(10-10) wurtzite InN surface, d_slab = 15.3 Å by LDA (remark: doubtful: it includes the strain energy of another functional's geometry) => surface energy 1.5 J/m²
(1 0 0) RbKS3 surface [Cmc21, orthorhombic], d_slab = 7.4 Å by PBEsol => surface energy 0.3 J/m²
(1 0 0) MnFeCo surface [Fmm2, orthorhombic], d_slab = 6.8 Å by PBE => surface energy 2.5 J/m²
(0 0 1) NiWO4 surface [P2/c, monoclinic], d_slab = 4.9 Å by PBEsol => surface energy 1.2 J/m²
(10-10) CdI2-type NiTe2 surface, d_slab = 16.6 Å by PBEsol (remark: doubtful: it includes the strain energy of another functional's geometry) => surface energy 0.6 J/m²
(11-20) rhombohedral perovskite LaAlO3 surface, d_slab = 5.4 Å by r²SCAN => surface energy 1.4 J/m²
(0 1 0) ordered TaW0.5Mo0.5N2 surface [Cm, monoclinic], d_slab = 7.6 Å by BLYP (remark: doubtful: it includes the strain energy of another functional's geometry) => surface energy 0.7 J/m²
Ti2O3 [R-3c], (0001) surface, 9.2 Å film by PBE (remark: doubtful: it includes the strain energy of another functional's geometry) => surface energy 1.6 J/m²
In4AlAs5 [R3m], (11-20) surface, 8.6 Å film by PBE => surface energy 0.4 J/m²
(1 0 0) TaWO4 surface [Cmmm, orthorhombic], d_slab = 10.5 Å by PBE => surface energy 1.3 J/m²
(10-10) InGa2P3 surface [P63mc, hexagonal], d_slab = 10.2 Å by AM05 (remark: doubtful: it includes the strain energy of another functional's geometry) => surface energy 0.6 J/m²
(1 1 0) Fe3Si surface [Fm-3m, cubic], d_slab = 9.9 Å by r²SCAN (remark: doubtful: it includes the strain energy of another functional's geometry) => surface energy 2.2 J/m²
S phase (MgCuAl2), (0 0 1)-oriented surface, d_slab = 14.2 Å by PET-OMat-S (machine-learned potential) => surface energy 1.4 J/m²
(0 1 0) YInScAlN4 surface [Cm, monoclinic], d_slab = 8.8 Å by PBE => surface energy 1.1 J/m²
(0 1 0) HfSiO4 surface [Cmmm, orthorhombic], d_slab = 13.0 Å by PW91 (remark: doubtful: it includes the strain energy of another functional's geometry) => surface energy 1.1 J/m²
(11-20) In2CuIrSn2 surface [R-3m, rhombohedral], d_slab = 6.7 Å by PBE (remark: doubtful: it includes the strain energy of another functional's geometry) => surface energy 0.6 J/m²
(1 1 0) D03 Fe3Ga surface, d_slab = 6.0 Å by r²SCAN (remark: doubtful: it includes the strain energy of another functional's geometry) => surface energy 1.9 J/m²
(0 0 1) BaAg2SnSe4 surface [I222, orthorhombic], d_slab = 12.9 Å by PBEsol (remark: doubtful: it includes the strain energy of another functional's geometry) => surface energy 0.3 J/m²
(0001) MoRu3 surface [P63/mmc, hexagonal], d_slab = 10.7 Å by PBE => surface energy 2.4 J/m²
Ge5STe4 [Cm], (010) surface, 8.2 Å film by PBEsol => surface energy 0.3 J/m²
(11-20) HfSiC2 surface [P3m1, trigonal], d_slab = 6.7 Å by PBE => surface energy 1.5 J/m²
(0001) AlGaO3 surface [R-3, rhombohedral], d_slab = 4.4 Å by SevenNet-0 (machine-learned potential) => surface energy 1.0 J/m²
(11-20) ordered Cd0.25Zn0.75S0.5Se0.5 surface [P3m1, trigonal], d_slab = 8.0 Å by PBE => surface energy 0.2 J/m²
(11-20) AgBiS2 surface [R-3m, rhombohedral], d_slab = 8.0 Å by PBE (remark: doubtful: it includes the strain energy of another functional's geometry) => surface energy 0.3 J/m²